Simulation summary

TM predicts that Hf2NbSe2Te4 [P3m1] (+1.5% uniaxial strain along [11-20]) has a density of electronic states g(E) within roughly 0.2 eV on either side of the Fermi level of 0.406 states/eV per atom.
WC predicts that Y2AgAuTe [P-6m2] (at 3 GPa) has a density of electronic states g(E) within roughly 0.2 eV on either side of the Fermi level of 0.996 states/eV per atom.